DFT results

Calculations on In4Al2N3Sb3 (space group P3m1, #156) with r2SCAN yield a crystal density of 5.657 g/cm3, a mean distance to the closest neighbouring atom of 2.286 Å, a cell length a of 3.931 Å, a c-axis lattice parameter of 20.20 Å and an average N-site bond length (4 nearest neighbors) of 2.264 Å.

Calculations on LaTi2AlC (space group P4/mmm, #123) with r2SCAN yield a crystal density of 4.783 g/cm3, a mean distance to the closest neighbouring atom of 2.420 Å, an average nearest-neighbor distance around Ti (CN = 2) of 2.171 Å and an average nearest-neighbor distance around La (CN = 2) of 2.520 Å.